Simulation summary

1T-TiS2; GFN1-xTB (tight binding) (remark: doubtful: it relaxed to a cell whose proportions differ from the given one's by over 8%); D(E) averaged from about 0.4 eV below to about 0.4 eV above E_F: 0.576 states/eV per atom
Pt3Ga7 [Im-3m]; r2SCAN+SOC; D(E) averaged from about 0.4 eV below to about 0.4 eV above E_F: 0.234 states/eV per atom
orthorhombic VCoSi [Pnma]; MS2; D(E) averaged from about 0.4 eV below to about 0.4 eV above E_F: 0.568 states/eV per atom
TaMo7N8 [P3m1]; DFT (PBE); D(E) averaged from about 0.4 eV below to about 0.4 eV above E_F: 0.454 states/eV per atom
Zr2AlC MAX phase; vdW-DF-cx; D(E) averaged from about 0.4 eV below to about 0.4 eV above E_F: 0.426 states/eV per atom
orthorhombic CoNi2S4 [Fddd], Fe-for-Co substitution (Fe_Co), 1 in 4; DFT (PBEsol) (remark: doubtful); D(E) averaged from about 0.4 eV below to about 0.4 eV above E_F: 0.509 states/eV per atom
monoclinic W2Mo2SeTe7 [Pm], Bi-for-Te substitution (Bi_Te) (site 5 of 7), 1 in 14; rVV10; D(E) averaged from about 0.4 eV below to about 0.4 eV above E_F: 0.381 states/eV per atom
hexagonal SnMoSe4 [P-6m2], In-for-Sn substitution (In_Sn), 1 in 4; DFT (LDA); D(E) averaged from about 0.4 eV below to about 0.4 eV above E_F: 0.302 states/eV per atom
orthorhombic Ti4CoAl7 [Pmmm], Zn-for-Al substitution (Zn_Al) (site 2 of 5), 7.14% Zn; DFT (PBE) (remark: not the ground state); D(E) averaged from about 0.4 eV below to about 0.4 eV above E_F: 0.673 states/eV per atom; spin polarization near the Fermi level: -9.40 %; total spin magnetic moment of the cell: 2.483 μ_B; maximum spin magnetic moment on a single atom: 0.973 μ_B
trigonal HfZr2Ti3N6 [P3m1]; DFT (PBEsol); D(E) averaged from about 0.4 eV below to about 0.4 eV above E_F: 0.364 states/eV per atom
cubic Zr3TaC4 [Pm-3m]; DFT (PBE); D(E) averaged from about 0.4 eV below to about 0.4 eV above E_F: 0.233 states/eV per atom
trigonal Ge2Si9C [P3m1]; vdW-DF (remark: doubtful: the average over energy may be far from the value at the Fermi level itself, and can even change the other way); D(E) averaged from about 0.4 eV below to about 0.4 eV above E_F: 0.063 states/eV per atom
SnO [Pmmn], Ga substituting for Sn, under -1.6% of biaxial strain in the (100) plane, 12.5% Ga; PBE+D2; D(E) averaged from about 0.4 eV below to about 0.4 eV above E_F: 0.127 states/eV per atom
tetragonal La2FeCoSi2 [P-4m2]; DFT (PBEsol); D(E) averaged from about 0.4 eV below to about 0.4 eV above E_F: 0.631 states/eV per atom
trigonal SnGe4C [P3m1]; optB86b-vdW; D(E) averaged from about 0.4 eV below to about 0.4 eV above E_F: 0.205 states/eV per atom
trigonal SnGeSi [P3m1], Al-for-Ge substitution (Al_Ge) (next to 3 Ge and 1 Sn), 1 in 8; DFT (PBEsol); D(E) averaged from about 0.4 eV below to about 0.4 eV above E_F: 0.134 states/eV per atom
orthorhombic SnGe7 [Pmm2], Ga-for-Sn substitution (Ga_Sn), 1 in 4; DFT (PBEsol); D(E) averaged from about 0.4 eV below to about 0.4 eV above E_F: 0.115 states/eV per atom
monoclinic ZrTi3Cr2N6 [P2/m], C-for-N substitution (C_N) (next to 4 Cr and 2 Ti), 16.7% C; DFT (PBEsol); D(E) averaged from about 0.4 eV below to about 0.4 eV above E_F: 0.469 states/eV per atom; spin polarization near the Fermi level: 11.49 %; total spin magnetic moment of the cell: 3.723 μ_B; maximum spin magnetic moment on a single atom: 1.964 μ_B
tetragonal YAg2 [I4/mmm], La-for-Y substitution (La_Y), 1 in 9; DFT (LDA); D(E) averaged from about 0.4 eV below to about 0.4 eV above E_F: 0.403 states/eV per atom
SbAs4P3 [R3m]; DFT (PBEsol); D(E) averaged from about 0.4 eV below to about 0.4 eV above E_F: 0.190 states/eV per atom; enthalpy of mixing ΔH_mix from the R3m end members AsP and SbAs: 68.04 meV atom⁻¹
rhombohedral Al4Hf3C6 [R-3m]; DFT (PBEsol); D(E) averaged from about 0.4 eV below to about 0.4 eV above E_F: 0.141 states/eV per atom
tetragonal Sr2RuSnO6 [I4/m], Al-for-Sn substitution (Al_Sn), 1 in 4; DFT (r2SCAN); D(E) averaged from about 0.4 eV below to about 0.4 eV above E_F: 0.213 states/eV per atom; spin polarization near the Fermi level: -98.34 %; total spin magnetic moment of the cell: 9 μ_B; maximum spin magnetic moment on a single atom: 1.305 μ_B
orthorhombic WHf3Se8 [Pmm2]; vdW-DF-cx; D(E) averaged from about 0.4 eV below to about 0.4 eV above E_F: 0.432 states/eV per atom
KNi2In9 [P6/mmm]; DFT (PBE); D(E) averaged from about 0.4 eV below to about 0.4 eV above E_F: 0.372 states/eV per atom
A15 Nb3Sn [Pm-3n], Bi substituting for Sn, 1 in 8; DFT (PBEsol) (remark: doubtful); D(E) averaged from about 0.4 eV below to about 0.4 eV above E_F: 1.002 states/eV per atom
orthorhombic ZrTa2Si6 [C222]; vdW-DF; D(E) averaged from about 0.4 eV below to about 0.4 eV above E_F: 0.256 states/eV per atom
trigonal HfMoSe4 [P-3m1]; PBE+D3(BJ); D(E) averaged from about 0.4 eV below to about 0.4 eV above E_F: 0.191 states/eV per atom
Si4Ge3Sn [P3m1]; GFN1-xTB (tight binding); D(E) averaged from about 0.4 eV below to about 0.4 eV above E_F: 0.141 states/eV per atom
orthorhombic AgCd2AlTe4 [Pmm2], neutral interstitial Al (Al_i), 32-atom cell; r2SCAN+rVV10; D(E) averaged from about 0.4 eV below to about 0.4 eV above E_F: 0.114 states/eV per atom
HFeSe2 [Pnnm], under +0.8% of biaxial strain in the (001) plane (on the ordered crystal's own axes); PW91 (remark: doubtful: the average over energy may be far from the value at the Fermi level itself, and can even change the other way); D(E) averaged from about 0.4 eV below to about 0.4 eV above E_F: 0.566 states/eV per atom; spin polarization near the Fermi level: -11.13 %
orthorhombic Ag2GeO3 [Pmmn]; DFT (PBEsol) (remark: doubtful); D(E) averaged from about 0.4 eV below to about 0.4 eV above E_F: 0.121 states/eV per atom
tetragonal InAl2N2As [I-4m2], Zn-for-In substitution (Zn_In), 1 in 5; RPBE; D(E) averaged from about 0.4 eV below to about 0.4 eV above E_F: 0.175 states/eV per atom